Simulation summary

formula	symmetry	case	method	remark	result	experimental value
(110) B2 AlRh surface	Pm-3m	-	PBE	-	work function 4.86 eV	-
ReTaO6	R3	-	r2SCAN	-	magnetic moment 0.00 μB per atom	-
(110) zinc-blende AlP surface	F-43m	against: water	r2SCAN+rVV10	-	semilocal ionisation energy 5.94 eV; semilocal electron affinity 4.13 eV	-
MgPt2Au	P2/m	-	r2SCAN	-	formation energy -0.44 eV per atom	-
pyrochlore Y2Ge2O7	-	ion: Cu, by: interstitial	the learned potential PET-MAD (on structures that it relaxed and DFT didn't)	-	migration barrier for interstitial Cu, by a learned potential 2.37 eV; migration barrier for interstitial Cu in all three directions, by a learned potential 2.37 eV	-
(010) Bi4TlO4Cl7 surface	C222_1	-	r2SCAN+rVV10	-	semilocal ionisation energy 7.62 eV; semilocal electron affinity 5.49 eV	-
TcO2	P21/c	no spin	r2SCAN	-	formation energy -1.63 eV per atom	TcO2 (P21/c): formation enthalpy = -103.4 kcal/mol, or -1.495 eV/atom (298 K)
Cd(pyrazine)(triazine)GeF6	-	-	our DFT code (PBE-D4)	-	free diameter at the neck 3.97 Å; binding of CO2 45.7 kJ/mol; binding of C2H2 47.1 kJ/mol; binding of Xe 36.6 kJ/mol	-
IrNdSi3	I4mm	-	r2SCAN	-	volume 17.7 Å³ per atom	-
Sr2LiNI2	P-3m1	-	r2SCAN+rVV10	-	magnetic moment 0.00 μB per atom	-
(110) PbPd2Yb surface	Fm-3m	-	r2SCAN+rVV10	-	work function 3.68 eV	-
CsNO2	Cmcm	-	HSE06	-	calculated least direct gap 4.43 eV	-
AlGaO3	R3c	-	r2SCAN's bands and phonons, by Fröhlich's formula	-	Fröhlich coupling α of the more strongly coupled carrier, with r2SCAN's phonons 3.7	-
Cu4ThLa	P6/mmm	-	r2SCAN	-	volume 20.0 Å³ per atom	-
silicon (001) surface after addition of 1 B, 1 Cl and 3 H and removal of 1 Si (geometry 991321)	-	-	r2SCAN	-	energy from the start -4.03 eV	-
V2PbO7	R-3	-	r2SCAN+rVV10	-	magnetic moment 0.00 μB per atom	-
hexagonal 4H-SiC with Al at a doping level of 10^20.1 cm⁻³ (growth conditions: 2200 °C, anion share 1)	-	-	VASP (PBEsol with hybrid band edges)	-	log10 of the holes per cm³ 17.72; log10 of the compensating charge per cm³ 17.64; supersaturation -0.206 eV	-
(11-20) AlAcSi surface	P-6m2	-	r2SCAN	-	surface energy 1.02 J/m²	-
H–Si(O)(O)–O–Si–CH3 dimers at −2% strain	-	-	Quantum ESPRESSO (PBE, equivalent core)	-	O 1s shift 0.08 eV; Si 2p shift of the right atom 1.47 eV	-
In4As3Sb at −1.2% strain	-	-	PBEsol	-	energy above the binaries 17.6 meV per atom	-
(20-1) YGeCl5 surface	C2/m	-	r2SCAN+D4	perhaps lowered by a distortion	surface energy 0.15 J/m²	-
(10-12) NiZrP surface	P6_3/mmc	-	RPBE	-	adsorption energy of N by RPBE -1.59 eV	-
TaC–HfO2–SiO2 heterostructure with 1.2 nm of HfO2, 0.4 nm of SiO2 and an oxygen plane hosting 3 C	-	-	drift-diffusion with the PBEsol barrier (HSE06 oxide band edges)	-	threshold voltage 0.415 V; channel charge 6.59 10¹²/cm²	-
GaZn2Se3Br	P1	-	r2SCAN+rVV10	-	volume 24.3 Å³ per atom	-